Computed values

crystal  space group  method  elastic constant C11 [GPa]  elastic constant C12 [GPa]  elastic constant C13 [GPa]  elastic constant C33 [GPa]  elastic constant C44 [GPa]
CuInSn  R3m  SevenNet-0 (machine-learned potential)  43.05  45.31  43.22  71.37  0.15